DFT results

crystal	symmetry	theory	calculated band gap [eV]
Y-124	#65	PBE+D3	0.00